| Compound | Case | Functional | Remark | ΔE for site exchange of a nearby atom pair [eV] |
|---|---|---|---|---|
| orthorhombic lanthanum disulphide | La–S antisite pair, charge: 0 | r2SCAN meta-GGA | ends as another defect, in which an exchanged atom lies far from the site that it was given | 6.24 |